Calculations on Au substituting for Nb (6-fold site) in Nb3B2 in P4/mbm (1 in 18) with r2SCAN+SOC (remark: doubtful: it includes the strain energy of another functional's geometry) yield a substitution energy E_sub of 3.97 eV.
Calculations on Pd_Au (site 1 of 2) in Ag₂Au in P-62m (1 in 9) with revTPSS (remark: doubtful: it includes the strain energy of another functional's geometry) yield a substitution energy E_sub of -0.10 eV.
With r2SCAN+D3(BJ), we obtain for As substituting for Ge (site 2 of 7) in SnGe11 in R3 (1 in 44) a substitution energy E_sub of 0.59 eV.
Calculations on Mo_Ta (site 3 of 3) in TaVC₂ in P3 (1 in 9) with DFT-HSE06 (remark: doubtful: it includes the strain energy of another functional's geometry) yield a substitution energy E_sub of 0.62 eV.